DFT results

Crystal	Symmetry	System	Theory	Remark	Transition level above valence band (-1/-2) [eV]	Transition level below conduction band (-1/-2) [eV]	Transition level above valence band (-2/-3) [eV]	Transition level below conduction band (-2/-3) [eV]
hexagonal La2O3	P-3m1	B on O's site, on the 1a site with 6 La + 6 O neighbours at a mean 2.94 Å	r2SCAN with HSE06 band edges	r2SCAN misplaces the host's 4f levels; the host's gap may be too narrow	4.18	1.10	4.72	0.56